Sr3Sc4O9 (R3) was studied in PBE, where its V/N equals 14 Å³ per atom.

KBaIrP2 (Cmcm) was studied in PBE, where its density equals 5.60 g cm⁻³, its atomisation energy per atom equals 4.02 eV per atom and its total DOS at the Fermi energy equals 0.25 per eV per atom.

Within r²SCAN, MS2-LiB (P63/mmc) is found to have a density of 1.29 g cm⁻³, an energy relative to competing phases of 41 meV atom⁻¹, an atomisation energy per atom of 4.08 eV per atom and a total DOS at the Fermi energy of 0.15 per eV per atom.

Within r²SCAN+rVV10, Li2V3F8 (R-3m) is found to have a max. atomic moment of 2.22 μB, a μ0M of 0.00 T and an energy of the lowest non-ferromagnetic order relative to the ferromagnetic state of -58 meV per magnetic atom.